Simulation summary

## Si (silicon), interstitial Ge atom (Ge_i), charge +1, spin 1/2, about C3v symmetry, nucleus: Si with 4 Si at 2.36 Å, 6.75 Å from the atom with the most spin
r2SCAN on HSE06 geometries results
remark: this charge is never the stable one; probably depends on the cell's size
Voronoi atomic spin population ρ: 0.005 electrons